At the r2SCAN+rVV10 level, the reaction O-H* + O-Co(iPr-amd)* → (O)2Co* + HiPr-amd (later ligand exchange; following O-H* + Co(iPr-amd)2 → O-Co(iPr-amd)* + HiPr-amd; the grafted Co is bonded to one O of the surface; iPr-amd = N,N'-diisopropylacetamidinato) on OH-terminated amorphous SiO2 (4.1 OH/nm²) (1.45 nm² cell) (remark: one patch of a glass that a learned potential made; the reference surface isn't in its lowest form) shows a zero-point-energy correction to the energy barrier from the initial state of the path of -0.06 eV.